Simulation summary

the aqueous equilibrium [Cu(CH2N5)(H2O)] + CH2N5⁻ ⇌ [Cu(CH2N5)2]⁻ + H2O, ligand, in any protonation state: 5-aminotetrazolate by ωB97M-V/SMD//B3LYP-D4 with 12 explicit outer waters (remark: this method missed its lab check; the method's mean absolute error on like measurements is 1.8 log units) → decadic logarithm of the complexation constant at 25 °C 7.0, standard Gibbs free energy change for the reaction at 25 °C -40.1 kJ/mol
wurtzite GaN alloyed with B at 16.7% of the cation sites, (0001) film, +2% epitaxial strain, one Ga40B8N48 SQS supercell by DFT-LDA (remark: not checked against measurements) → kt^2 2.6 %